Calculated properties

| Crystal | Space group | Method | Result |
|---|---|---|---|
| HfTaCu | P4/mmm | GGA-PBEsol | elastic constant C33 178.5 GPa; elastic constant C44 80.94 GPa; Drude plasma energy (mean over directions) 4.329 eV; Drude plasma energy (in the basal plane) 4.756 eV; Drude plasma energy (along c) 3.311 eV; resistivity times mean free path, ρλ (mean over directions) 9.446 10⁻¹⁶ Ω m² |
| Y3LiNiCuAl3 | P-6 | GGA-PBEsol | elastic constant C33 113.9 GPa; elastic constant C44 46.16 GPa; Poisson's ratio (Hill average) 0.299; longitudinal speed of sound in a polycrystal 5.088 km/s; transverse speed of sound in a polycrystal 2.725 km/s; elastic Debye temperature 339.9 K |
| In1 Ru3 Ti2 | P4/mmm | GGA-PBEsol | elastic constant C33 328.9 GPa; elastic constant C44 85.68 GPa; Drude plasma energy (mean over directions) 4.422 eV; Drude plasma energy (in the basal plane) 4.513 eV; Drude plasma energy (along c) 4.233 eV; resistivity times mean free path, ρλ (mean over directions) 13.64 10⁻¹⁶ Ω m² |
| ordered PtS₁.₂₅Te₀.₇₅ | P3m1 | rVV10 | elastic constant C33 37.78 GPa; elastic constant C44 12.15 GPa; Poisson's ratio (Hill average) 0.304 |
| Ga1 La1 Pt2 Ti1 | I-4m2 | GGA-PBEsol | elastic constant C33 191.6 GPa; elastic constant C44 27.56 GPa; Drude plasma energy (mean over directions) 3.052 eV; Drude plasma energy (in the basal plane) 3.552 eV; Drude plasma energy (along c) 1.646 eV; resistivity times mean free path, ρλ (mean over directions) 16.88 10⁻¹⁶ Ω m² |
| Ga1 N6 Sc2 Y3 | P3m1 | GGA-PBEsol | elastic constant C33 368.0 GPa; elastic constant C44 98.89 GPa; Poisson's ratio (Hill average) 0.276; longitudinal speed of sound in a polycrystal 7.472 km/s; transverse speed of sound in a polycrystal 4.154 km/s; elastic Debye temperature 594.9 K |
| Cu3 Ni1 Ti4 | P4mm | HSE | elastic constant C33 200.1 GPa; elastic constant C44 95.55 GPa; Poisson's ratio (Hill average) 0.297; longitudinal speed of sound in a polycrystal 6.023 km/s; transverse speed of sound in a polycrystal 3.235 km/s; elastic Debye temperature 446.1 K |
| GaWO4F | P4/nmm | GGA-PBEsol | elastic constant C33 116.3 GPa; elastic constant C44 36.82 GPa; highest zone-centre vibration of the computed cell 1014 cm⁻¹; Poisson's ratio (Hill average) 0.300; longitudinal speed of sound in a polycrystal 5.197 km/s; transverse speed of sound in a polycrystal 2.778 km/s |
| S6 Sn2 V1 | R-3 | rVV10 | elastic constant C33 35.75 GPa; elastic constant C44 10.49 GPa; Poisson's ratio (Hill average) 0.285 |
| Zr8Sn3Ge | P422 | HSE | elastic constant C33 229.1 GPa; elastic constant C44 95.88 GPa; Poisson's ratio (Hill average) 0.217; longitudinal speed of sound in a polycrystal 5.490 km/s; transverse speed of sound in a polycrystal 3.300 km/s; elastic Debye temperature 387.6 K |
| scheelite-type silver pertechnetate | - | GGA-PBEsol | elastic constant C33 73.03 GPa; elastic constant C44 9.14 GPa; Poisson's ratio (Hill average) 0.401; longitudinal speed of sound in a polycrystal 3.392 km/s; transverse speed of sound in a polycrystal 1.380 km/s; elastic Debye temperature 197.6 K |
| C2 P1 Si1 V4 | P-6m2 | GGA-PBEsol | elastic constant C33 348.7 GPa; elastic constant C44 212.3 GPa; Poisson's ratio (Hill average) 0.258; longitudinal speed of sound in a polycrystal 8.604 km/s; transverse speed of sound in a polycrystal 4.914 km/s; elastic Debye temperature 732.7 K |